Calculated properties

AlN (space group P63mc), C replacing N at a mixed edge–screw threading dislocation with an a+c Burgers vector, Burgers vector 1/3⟨11-23⟩, line along [0001], glide plane (1-100), lowest core structure found, one defect per 10.0 Å of line; r2SCAN; d_min(C–X) in bulk, X = any neighboring atom, charge state -1: 1.89 Å; Löwdin charge of C in the bulk, charge state -1: -1.23 e
GaAs (space group F-43m), C replacing As at the Ga-core Frank partial of vacancy type, Burgers vector 1/3⟨111⟩, line along ⟨110⟩, fault plane (111), lowest core structure found, one defect per 16.0 Å of line; r2SCAN; d_min(C–X) in bulk, X = any neighboring atom, charge state -1: 2.04 Å; Löwdin charge of C in the bulk, charge state -1: -0.75 e